Na2FeGaTe4 (I-42m) was studied in r2SCAN+rVV10, where its magnetic moment equals 0.00 μB/atom. Within r²SCAN, TaCuCl6 (R3) is found to have a magnetic moment of 0.00 μB/atom. TlInTe (P-3m1) was studied in r2SCAN+rVV10, where its magnetic moment equals 0.00 μB/atom. selenium(IV) oxide (Pbcm) was studied in r2SCAN+rVV10, where its magnetic moment equals 0.00 μB/atom. Within r2SCAN+rVV10, lithium chlorite (C2/m) is found to have a magnetic moment of 0.00 μB/atom. Within r²SCAN, In4YbCa (P-6m2) is found to have a magnetic moment of 0.00 μB/atom. silver(I,III) oxide (I4_1/acd) was studied in r²SCAN, where its magnetic moment equals 0.00 μB/atom. Within r²SCAN, PbRa2F6 (Immm) is found to have a magnetic moment of 0.00 μB/atom. NiHfSb (Pnma) was studied in GGA-PBE, where its magnetic moment equals 0.00 μB/atom. Within r²SCAN, ReLi2O3 (R-3c) is found to have a magnetic moment of 0.00 μB/atom. LiAuF4 (I4/mcm) was studied in r2SCAN+rVV10, where its magnetic moment equals 0.00 μB/atom. BiAgF4 (R-3m) was studied in r²SCAN, where its magnetic moment equals 0.00 μB/atom. Within r2SCAN+rVV10, Li4AuN (R-3m) is found to have a magnetic moment of 0.00 μB/atom. NiNb4Si (I422) was studied in r²SCAN, where its magnetic moment equals 0.00 μB/atom. Within r²SCAN, Cu3NaSb5 (P6/mmm) is found to have a magnetic moment of 0.00 μB/atom. Within r2SCAN+rVV10, Pb2CO3I2 (P2_1/c) is found to have a magnetic moment of 0.00 μB/atom. Within r²SCAN, PdBe2S3 (P-4m2) is found to have a magnetic moment of 0.00 μB/atom. InKH4 (I4_1/a) was studied in r2SCAN+rVV10, where its magnetic moment equals 0.00 μB/atom. PbLaCa (I4/mmm) was studied in GGA-PBEsol, where its magnetic moment equals 0.00 μB/atom. Within HSE, MgThS3 (Cmcm) is found to have a magnetic moment of 0.00 μB/atom. Within rev-vdW-DF2, rubidium germanium chloride (P2_1/m) is found to have a magnetic moment of 0.00 μB/atom. Within r2SCAN+rVV10, KGeBrF2 (P2_1/m) is found to have a magnetic moment of 0.00 μB/atom. Mg2CaSb2 (P-3m1) was studied in r2SCAN+rVV10, where its magnetic moment equals 0.00 μB/atom. Ru2VGa (I4/mmm) was studied in r²SCAN, where its magnetic moment equals 0.00 μB/atom. Within r²SCAN, α-NaFeO2-type SrHfN2 (R-3m) is found to have a magnetic moment of 0.00 μB/atom. Within r²SCAN, ordered MnSe0.5S0.5 (Pmmn) is found to have a magnetic moment of 0.00 μB/atom. Within HSE, BST50 (Cm) is found to have a magnetic moment of 0.00 μB/atom. TlBiI4O12 (Cc) was studied in r2SCAN+rVV10, where its magnetic moment equals 0.00 μB/atom. Within r2SCAN+rVV10, Cs2TlSbI6 (I4/m) is found to have a magnetic moment of 0.00 μB/atom. Within r2SCAN+rVV10, Sb2SiS3F4 (C2) is found to have a magnetic moment of 0.00 μB/atom. CsCl-type cesium bromide (Pm-3m) was studied in r²SCAN, where its magnetic moment equals 0.00 μB/atom. CuSr2LiSb2 (P-6m2) was studied in r2SCAN+rVV10, where its magnetic moment equals 0.00 μB/atom.